{"compound": "rhombohedral LaPdPt2", "space_group": "No. 166", "system": "(10-14)-oriented surface", "method": "DFT-PBEsol", "specific surface energy [J/m²]": 1.59}
{"compound": "TlLaO3", "space_group": "Pnma", "method": "DFT-r2SCAN", "average volume per atom [Å³/atom]": 15.2}
{"compound": "Cu7Al2O10", "space_group": "P-1", "system": "(001) surface", "method": "r2SCAN+U+rVV10", "ionization potential (IP) [eV]": 5.82}
{"compound": "Fe2MnAl", "space_group": "I4/mmm", "system": "(112) surface", "method": "DFT-r2SCAN", "work function φ [eV]": 4.65}
{"compound": "LiZn2Ta2F15", "space_group": "R-3c", "method": "DFT-HSE06", "calculated energy gap [eV]": 6.23}
{"compound": "tetragonal InAl2Sb3", "space_group": "No. 115", "method": "r2SCAN+rVV10", "magnetization M [μB/atom]": 0.00}
{"compound": "monoclinic Ba8O(O2)7", "space_group": "No. 12", "method": "DFT-r2SCAN", "E_f [eV per atom]": -2.14}
{"compound": "triclinic Ta3ReSb12O32", "space_group": "No. 1", "method": "DFT-r2SCAN", "density [g/cm^3]": 7.02, "cohesive energy [eV per atom]": 4.98}
{"compound": "CaTi(BO3)2", "space_group": "R-3", "system": "interstitial Cu", "method": "r2SCAN, against HSE06's band edges", "donor ionisation energy (EC − ED) [eV]": 0.73, "min(ET − EV, EC − ET) for the deepest defect level [eV]": 1.99}
{"compound": "monoclinic InSbO2F4", "space_group": "No. 13", "method": "DFT-HSE06", "calculated energy gap [eV]": 3.33}
{"compound": "hexagonal InTa2WSe6", "space_group": "No. 174", "system": "(0001)-oriented surface", "method": "r2SCAN+rVV10", "specific surface energy [J/m²]": 0.20}
{"compound": "tetragonal CsTa14Nb4W16S4", "space_group": "No. 123", "method": "DFT-r2SCAN", "average volume per atom [Å³/atom]": 18.1}